DFT results

[PBEsol+D3(BJ)] Ag2Hg4B2Se3S5 [P1] (remark: doubtful: it includes the strain energy of another functional's geometry): enthalpy of mixing ΔH_mix from the Pmn21 end members AgHg₂BS₄ and AgHg₂BSe₄ = -7.260 meV/atom